Simulation summary

Q: What does vdW-DF3-opt2 give for KAlSTe in No. 24 (on the lattice of AgAlSTe)?
A: The theoretical E_gap is 2.29 eV.

Q: What does r²SCAN+rVV10 give for TaW₂Se₄Te₂ in No. 156?
A: The formation enthalpy is -0.46 eV atom⁻¹.

Q: What does r²SCAN give for Bi₂WO₆ in No. 41 (-1% biaxial strain in the (100) plane) (remark: doubtful)?
A: The electron effective mass m* is 1.93 m₀.

Task: estimate the HISS result for SrSn2NiF8 in P2/m.
Answer: electron effective mass m* 0.68 m₀